According to HSE06-D3//r2SCAN+rVV10, aniline adsorbed on bare monoclinic HfO2(001) (molecular adsorption, coverage 0.95 nm⁻²) (remark: the surface is metastable, as it has a lower form) has an adsorption energy (negative if bound) of -1.73 eV.
According to r2SCAN, an O atom (bonded to 1 In and 2 Zn; 3.04 Å from the defect) at an O vacancy holding two H (charge 0; as two H on metals; the missing O was bonded to 3 In and 1 Zn; nearest metals Zn at 2.1 Å, In at 2.2 Å, In at 2.3 Å, In at 2.5 Å and Zn at 3.1 Å) in amorphous In-Ga-Zn oxide (In:Ga:Zn = 4:2:3) (remark: not checked against measurements; a learned potential made the glass; with the core hole its sign may differ) has an initial-state O 1s binding-energy shift (relative to its element's mean in the defect-free film) of -0.58 eV and an initial-state O 1s binding-energy shift (relative to the same atom without the defect) of 0.01 eV.
At the r2SCAN level, one excess Mo atom in amorphous carbon hydrogenated to 36 at.% H (charge state +2, ground-state site in each structural model, averaged over models) (remark: the glass is a bond-switching model; charge or spin leaves the guest in some cells) shows a Bader charge of Mo of 1.40 e and a net spin moment of 1 μB.
According to HSE06, the complex formed by a substitutional phosphorus impurity at the silicon site and a substitutional oxygen impurity at the nitrogen site (PSi–ON) in β-Si₃N₄ (space group #176) (lowest formation energy configuration for each q) (remark: not checked against measurements) has a relaxation volume (charge -2, Fermi level at the valence band top) of 5.3 Å³, a relaxation volume (charge -2, Fermi level at the conduction band bottom) of 0.9 Å³, a slope of the formation energy with tensile biaxial strain in the (001) plane (charge -2, Fermi level at the valence band top) of -83 meV/%, a slope of the formation energy with tensile strain under uniaxial stress along [100] (charge -2, Fermi level at the valence band top, minimum over orientations) of -42 meV/% and a slope of the formation energy with tensile strain under uniaxial stress along [100] (charge -2, Fermi level at the valence band top, maximum over orientations) of -4 meV/%.
At the r2SCAN level, Zn-Zr co-doped wurtzite AlN with 4.17% Zn and 4.17% Zr on the cation sites (fully relaxed, single Al₄₄Zn₂Zr₂N₄₈ SQS) shows a longitudinal sound speed along c at open circuit of 10.37 km/s.
At the binary-encounter-Bethe (BEB) theory on Hartree-Fock orbitals with an ωB97M-V threshold level, gaseous BiF4 (name: bismuth tetrafluoride) (remark: not checked against measurements; its ionization threshold is unsure) shows a total electron-impact ionization cross section at 100 eV of 6.80 Å², a total electron-impact ionization cross section at 200 eV of 6.29 Å², a total electron-impact ionization cross section at 500 eV of 4.18 Å² and a total electron-impact ionization cross section at 1000 eV of 2.67 Å².
According to B3LYP-D4/C-PCM, the fourth intermediate in the aqueous cleavage of the Si-O bond of SiF3-OSi(OH)3 (a cluster model of SiO2) by NH3 (3 further explicit waters, etchant at 1 mol/L, associative path; at this point: adduct) has a Si-O distance (bond to the leaving group) of 1.947 Å, a Si-N distance (new bond) of 1.946 Å and an angle between the new bond and the bond to the leaving group of 85 degrees.
According to PBE0-D3(BJ)//ωB97X-D3(BJ), gaseous ZrF(NH2) (name: amidofluorozirconium) (remark: the singlet is spin-contaminated, so the true gap may differ much; a ground state's spin is unsure) has an electronic energy of the singlet relative to the triplet of 0.10 eV.
At the HSE06 on r2SCAN geometries level, an In atom (neighbours O at 2.10, 2.11, 2.15, 2.19 and 2.22 Å; nearest metal Ga at 3.01 Å; 7.28 Å from the defect) at an O vacancy holding one H (charge 0; as H on metal; the missing O was bonded to 1 Ga and 3 Zn; nearest metals Ga at 1.6 Å, Zn at 1.8 Å, Zn at 2.2 Å, Zn at 3.7 Å and Zn at 3.8 Å) in low-density amorphous InGaZnO₄ (4.75 g/cm³) (remark: not checked against measurements; a learned potential made the glass; this method's Ga and In couplings were 30 to 70% too small in two measured radicals; the isotropic part lacks core polarization; this form is never the stable one in HSE06) shows an isotropic ¹¹⁵In hyperfine coupling of 89.0 MHz, a principal ¹¹⁵In hyperfine value (smallest in size) of 87.0 MHz, a principal ¹¹⁵In hyperfine value (middle in size) of 87.0 MHz and a principal ¹¹⁵In hyperfine value (largest in size) of 94.0 MHz.
At the r2SCAN+rVV10 level, single Y atom on S-deficient freestanding monolayer 1T-PtS₂, one S atom removed from the top surface (relaxed adsorption geometry, approach from above, periodic sheet of 47 atoms) shows a highest filled level relative to the vacuum (on the atom's side) of -5.38 eV and a lowest empty level relative to the vacuum (on the atom's side) of -5.21 eV.
At the rev-vdW-DF2 level, the reaction Al(CH3CH(CH2)CH3)(Cp)* → Al(Cp)* + CH3CH(CH2)CH3* on Al-terminated Al3Ta(110) (remark: an earlier saddle may be higher) shows a Al-C distance in the transition state (breaking bond) of 3.72 Å, a magnitude of the transition state's imaginary frequency (rigid slab) of 130 cm-1 and a zero-point correction to the forward barrier of -0.05 eV.
At the r2SCAN level, an O atom (bonded to 3 In and 1 Zn; 3.47 Å from the defect) at interstitial H (charge +1; as a hydroxyl; nearest metals Zn at 2.6 Å, In at 2.7 Å, Zn at 2.8 Å, In at 2.9 Å and In at 3.2 Å) in a-In-Zn-O (cation ratio In:Zn = 5:1) (remark: not checked against measurements; a learned potential made the glass; without the cell's charged background, about 0.2 eV higher per unit of positive charge; with the core hole its sign may differ) shows an initial-state O 1s binding-energy shift (relative to its element's mean in the defect-free film) of 0.27 eV and an initial-state O 1s binding-energy shift (relative to the same atom without the defect) of 0.00 eV.
According to HSE06, Sm-doped polar orthorhombic ZrO₂ (Pca2₁) with Sm on 12.5% of cation sites and charge-compensating vacancies on 3.12% of O sites (cell and ions relaxed to zero stress, single Zr₂₈Sm₄O₆₂ SQS cell, single-domain state, 1 along the long axis, 3 along P measured from the fluorite phase) (remark: not checked against measurements; a more distorted form of the stress-free polar phase is lower) has an elastic constant C11 of 311 GPa, an elastic constant C22 of 363 GPa, an elastic constant C33 of 378 GPa, an elastic constant C23 of 133 GPa, an elastic constant C13 of 105 GPa and an elastic constant C12 of 126 GPa.
At the rev-vdW-DF2//r2SCAN+rVV10 level, EtSH adsorbed on Si(100)-(2×1), with one F on each dimer atom (molecular adsorption, coverage 0.85 nm⁻²) (remark: not checked against measurements) shows an adsorption energy (negative if bound) of -0.39 eV.
At the r2SCAN with half a core hole level, an O atom (of a hydroxyl; neighbours Ga at 1.96 Å (which has 4 O), In at 2.27 Å (6 O), In at 2.30 Å (6 O); H at 1.001 Å; 1.0 Å from the defect) at interstitial H (charge +1; as a hydroxyl; nearest metals Zn at 2.4 Å, In at 2.6 Å, Ga at 2.6 Å, In at 2.8 Å and In at 3.1 Å) in amorphous multicomponent oxide with In, Ga and Zn cations in a mole ratio of 5:1:3 (remark: such values missed their lab check; a learned potential made the glass) shows a shift of the onset of the O K-edge absorption (relative to the same atom without the defect) of 1.88 eV and a shift of the centroid of the O K-edge absorption (relative to the same atom without the defect) of 1.63 eV.
According to LDA on r2SCAN geometries, the anion-plane coherent twin interface on (111) in TiN (space group #225) (remark: not checked against measurements) has a fault energy of 734 mJ/m².
At the HISS level, a-InGaZnO (In:Ga:Zn = 1:1:2) with one O atom replaced by F (substituting for O that had bonds to Ga (1.90 Å), Zn (2.08 and 2.25 Å) and In (2.09 Å), n-type limit (EF at CBM), ½F₂ and ½O₂ reservoirs) (remark: a learned potential made the glass; not checked against measurements; one site in one model; the ion has left its site, so it's more like an interstitial near a neutral vacancy; includes a lasting rearrangement of the glass) shows a formation energy (charge -1) of -0.14 eV.
According to r2SCAN+rVV10, the reaction H2 → H* + H* (dissociative adsorption) on bare Co(0001) (0.84 nm² cell) has a Bader charge of the reacting Co atom at the transition state of -0.07 e.
According to r2SCAN+rVV10, the band of the symmetric C-H stretch of CH3 bonded to N (2 modes per cell) at the reacting site after the step O-H* + O-Hf(NEtMe)3* → (O)2Hf(NEtMe)2* + HNEtMe (earlier: Hf(NEtMe)4 binds at O-H and loses NEtMe as HNEtMe) on OH-terminated amorphous SiO₂ (4.1 OH nm⁻²) (in-plane cell area of 1.5 nm²) (remark: one small patch, and a learned potential made the glass; the product may have lower forms) has a mean length of the stretching bonds of 1.100 Å and a Cartesian force constant between the bond's two atoms (along the bond) of 28.0 eV/Å².
According to r2SCAN, a Zn atom (with a share of the trapped electrons; neighbours O at 1.99, 2.06 and 2.14 Å; nearest metal Zn at 2.50 Å; 1.78 Å from the defect) at an O vacancy (charge 0; the missing O was bonded to 1 In, 1 Ga and 2 Zn; nearest metals Zn at 1.6 Å, Ga at 1.8 Å, Zn at 1.8 Å, In at 2.9 Å and Zn at 3.4 Å) in amorphous multicomponent oxide with In, Ga and Zn cations in a mole ratio of 2:1:2 (remark: such values missed their lab check; a learned potential made the glass) has a quadrupole coupling C_Q of ⁶⁷Zn of 20.7 MHz and a field-gradient asymmetry η of 0.39.
According to LAK on r2SCAN geometries, an O atom (neighbours Zn at 1.79 Å (which has 3 O), In at 2.06 Å (5 O), In at 2.06 Å (5 O); 3.19 Å from the defect) at an O vacancy (charge +2; the missing O was bonded to 2 In, 1 Ga and 1 Zn; nearest metals In at 2.1 Å, In at 2.3 Å, Ga at 2.4 Å, Zn at 2.9 Å and Ga at 3.3 Å) in amorphous multicomponent oxide with In, Ga and Zn cations in a mole ratio of 3:1:2 (remark: such values missed their lab check; a learned potential made the glass; includes a lasting rearrangement of the glass) has a quadrupole coupling C_Q of ¹⁷O of 4.75 MHz and a field-gradient asymmetry η of 0.27.
At the HSE06 level, a substitutional copper impurity at the indium site (CuIn) in bixbyite In₂O₃ (charge 0, spin 1, on the In site with 6 O at a mean 2.18 Å, about S6 symmetry, nucleus: In with 6 O at 2.18 to 2.19 Å, 5.07 Å from the atom with the most spin, mean of 6 alike) shows a quadrupole coupling eQVzz/h of ¹¹⁵In of 155 MHz, a field-gradient asymmetry η of 0.09 and a net spin on the atom (in its Voronoi cell) of 0.000 electrons.
According to r2SCAN with HSE06 band edges, Er on C's site in 4H-SiC (space group P63mc) (on the 2a site with 4 Si neighbours at a mean 1.89 Å) (remark: a charge may not be stable; an unsure finite-size correction; the host's gap may be too narrow; this method missed its lab check; 4f levels left out) has a transition level above valence band (+5/+4) of 0.04 eV and a transition level below conduction band (+5/+4) of 3.10 eV.
At the ωB97M-V//ωB97X-D3(BJ) level, the gas-phase dissociation SnF4(CO)⁺ (in loosely held pieces) → SnF3(CO) + F⁺ (remark: not checked against measurements; DFT may falsely share the charge between the ion's pieces) shows a dissociation energy at 0 K of 9.69 eV.